Li2La2Ti3O10 in #139, (101)-oriented surface, half a layer of O termination above La, from the bulk band edges | DFT-HSE06 | valence band maximum below the vacuum level 6.33 eV
potassium pentachlorooxomolybdate(V) in #62, (100)-oriented surface, half a layer of Cl termination above Cl, from the bulk band edges | DFT-HSE06 | valence band maximum below the vacuum level 7.49 eV
Sr4SnO6 in #167, (10-11)-oriented surface, Sr termination above O, from the bulk band edges | DFT-r2SCAN | valence band maximum below the vacuum level 4.73 eV
PbSe in Cmcm, (001) surface, ending in PbSe over PbSe, from the bulk band edges | DFT-HSE06 | valence band maximum below the vacuum level 5.02 eV
DyAgSe2 in #109, (100)-oriented surface, DyAgSe2 termination above DyAgSe2, from the bulk band edges | DFT-r2SCAN (remark: 4f levels left out) | valence band maximum below the vacuum level 4.18 eV
Li7NbO6 in R3, (11-26) surface, ending in O over LiO, from the bulk band edges | DFT-r2SCAN | valence band maximum below the vacuum level 5.39 eV
ordered Ba0.8Ca0.2S in #166, (10-14)-oriented surface, half a layer of CaS termination above Ba, from the bulk band edges | DFT-HSE06 | valence band maximum below the vacuum level 4.97 eV
As2SeS2 in #14, (100)-oriented surface, S termination above As, from the bulk band edges | r²SCAN+rVV10 | valence band maximum below the vacuum level 5.58 eV
TeOF2 in #4, (001)-oriented surface, F termination above Te, from the bulk band edges | DFT-r2SCAN | valence band maximum below the vacuum level 8.04 eV
HgCd2S3 in #36, (100)-oriented surface, HgS termination above CdS, from the bulk band edges | r²SCAN+rVV10 | valence band maximum below the vacuum level 5.58 eV
LaZnPO in #129, (100)-oriented surface, LaZnPO termination above LaZnPO, from the bulk band edges | DFT-r2SCAN | valence band maximum below the vacuum level 3.94 eV
FeCrO3 in #148, (10-11)-oriented surface, O termination above Fe, from the bulk band edges | DFT-HSE06 | valence band maximum below the vacuum level 6.99 eV
CuGaTeSe in #9, (11-1)-oriented surface, Cu termination above Se, from the bulk band edges | DFT-HSE06 | valence band maximum below the vacuum level 5.26 eV
YCrSeO6 in P-31c, (10-12) surface, ending in O over 2 O, O, CrSe and 2 O, from the bulk band edges | DFT-HSE06 | valence band maximum below the vacuum level 7.57 eV
RbLiBr2 in Cmcm, (130) surface, ending in Li over Rb, from the bulk band edges | DFT-HSE06 | valence band maximum below the vacuum level 6.58 eV
Ba3TiO5 in #140, (112)-oriented surface, half a layer of Ba termination above O, from the bulk band edges | DFT-r2SCAN | valence band maximum below the vacuum level 2.59 eV